With r2SCAN+D4, we obtain for Sc3Ta2S10 (space group C2/m) a decomposition energy ΔEd (compound minus competing phases) of 61 meV per atom.
With r2SCAN meta-GGA, we obtain for Al5Cu2Mn9 (space group #99) a decomposition energy ΔEd (compound minus competing phases) of 38 meV per atom and a Fermi-level density of states of 0.47 per eV per atom.
Calculations on Co4InNb (space group #216) with r2SCAN meta-GGA yield a decomposition energy ΔEd (compound minus competing phases) of 79 meV per atom and a Fermi-level density of states of 0.96 per eV per atom.
With r2SCAN meta-GGA, we obtain for Ge24O72PbSi11 (space group #1) a decomposition energy ΔEd (compound minus competing phases) of 87 meV per atom.